| crystal | symmetry | case | functional | remark | result |
|---|---|---|---|---|---|
| 4H-SiC | P63mc | K on C's site, on the 2b site with 4 Si neighbours at a mean 1.88 Å, with the pure elements as reservoirs | HSE06 | a lower state may be missing; not checked against measurements | formation energy E_f of the defect with charge -1 for a Fermi level at the top of the valence band 15.15 eV |
| ferroelectric LiTaO3 | R3c | B on O's site, in the growth that favours it most, with chemical potentials relative to the elements of -0.67 eV for B and -4.06 eV for O | r2SCAN with HSE06 band edges | an unsure finite-size correction; not checked against measurements | formation energy E_f of the defect with charge +5 for a Fermi level at the top of the valence band -15.82 eV; formation energy (EF = Eg/2) -2.22 eV |
| α-Si3N4 | P31c, No. 159 | Si-site Bi, Wyckoff position 6c, 4-fold coordinated by N, mean distance 1.74 Å, elemental reservoirs | HSE06 | an unsure finite-size correction; not checked against measurements | formation energy E_f of the defect with charge -5 for a Fermi level at the top of the valence band 32.91 eV |
| ZnInGaO4 | R3m | Rh on Zn's site, in the growth that favours it most, with chemical potentials relative to the elements of 0 eV for Rh and -1.7 eV for Zn | r2SCAN with HSE06 band edges | not checked against measurements | formation energy E_f of the defect with charge +2 for a Fermi level at the top of the valence band -2.06 eV; formation energy E_f of the defect with charge +1 for a Fermi level at the top of the valence band -0.66 eV; formation energy E_f of the defect with charge 0 for a Fermi level at the top of the valence band 2.31 eV; formation energy (EF = Eg/2) 0.85 eV |
| monoclinic HfO2 | P21/c | Ba on Hf's site, in the growth that favours it most, with chemical potentials relative to the elements of -5.74 eV for Ba and -9.21 eV for Hf | r2SCAN with HSE06 band edges | not converged with the cell's size; not checked against measurements | formation energy E_f of the defect with charge +2 for a Fermi level at the top of the valence band 5.48 eV; formation energy E_f of the defect with charge 0 for a Fermi level at the top of the valence band 6.46 eV; formation energy E_f of the defect with charge -2 for a Fermi level at the top of the valence band 8.87 eV; formation energy (EF = Eg/2) 3.19 eV |
| monoclinic ZrO2 | P21/c | Se on O's site, on the 4e site with 3 Zr + 1 O neighbours at a mean 2.21 Å, in the growth that favours it most, with chemical potentials relative to the elements of -1.51 eV for Se and -4.76 eV for O | r2SCAN with HSE06 band edges | an unsure finite-size correction; not checked against measurements | formation energy E_f of the defect with charge +6 for a Fermi level at the top of the valence band -6.47 eV; formation energy E_f of the defect with charge +5 for a Fermi level at the top of the valence band -5.29 eV; formation energy E_f of the defect with charge +4 for a Fermi level at the top of the valence band -4.75 eV |
| alpha-GeTe | R3m, No. 160 | Ar at an interstitial site, best-case growth conditions for incorporation, μ_Ar = 0 eV with the elemental standard state as zero | r2SCAN+rVV10 with HSE06 band edges | a lower state may be missing; the guest may have taken a host atom's site; not checked against measurements | formation energy E_f of the defect with charge 0 for a Fermi level at the top of the valence band 2.78 eV; formation energy E_f of the defect with charge -2 for a Fermi level at the top of the valence band 3.68 eV; formation energy (EF = Eg/2) 2.78 eV |
| trigonal LiNbO3 | - | Ru at an interstitial site, best-case growth conditions for incorporation, μ_Ru = 0 eV with the elemental standard state as zero | r2SCAN with HSE06 band edges | a lower state may be missing; an unsure finite-size correction; the guest may have taken a host atom's site; not checked against measurements | formation energy E_f of the defect with charge +5 for a Fermi level at the top of the valence band -12.06 eV; formation energy E_f of the defect with charge +4 for a Fermi level at the top of the valence band -9.91 eV; formation energy (EF = Eg/2) 0.15 eV |
| anatase TiO2 | I41/amd, No. 141 | Ti-site Ru, chemical potentials referenced to the elemental phases | HSE06 | a hybrid suits this metal reservoir poorly; not checked against measurements | formation energy E_f of the defect with charge 0 for a Fermi level at the top of the valence band 7.28 eV; formation energy E_f of the defect with charge -1 for a Fermi level at the top of the valence band 10.32 eV; formation energy E_f of the defect with charge -2 for a Fermi level at the top of the valence band 14.00 eV |
| WO3 | P21/c, No. 14 | Al at an interstitial site, best-case growth conditions for incorporation, μ_Al = -4.81 eV with the elemental standard state as zero | r2SCAN with HSE06 band edges | a lower state may be missing; not checked against measurements | formation energy E_f of the defect with charge +3 for a Fermi level at the top of the valence band -6.70 eV; formation energy (EF = Eg/2) -2.04 eV |
| B-Ta2O5 | C2/c | interstitial Ar, in the growth that favours it most, with chemical potentials relative to the elements of 0 eV for Ar | r2SCAN with HSE06 band edges | a lower state may be missing; the defect may not keep this charge in a larger cell; not checked against measurements | formation energy E_f of the defect with charge -1 for a Fermi level at the top of the valence band 9.73 eV |